Computed values

As₄Fe (C2/m) by r²SCAN shifted to the HSE06 gap => calculated onset–gap separation (E_onset − E_gap) 0.46 eV, direct absorption onset at α = 10 μm⁻¹ 1.56 eV, linear absorption coefficient (direct transitions, 589 nm) 21 per μm, limiting efficiency of a 0.5-micrometre-thick solar cell based on the direct absorption spectrum 17.0 %
Co₄GaLa (P-6m2) by r²SCAN => average Bader volume of La 20.2 Å^3, average Bader volume of Co 14.1 Å^3, average Bader volume of Ga 14.4 Å^3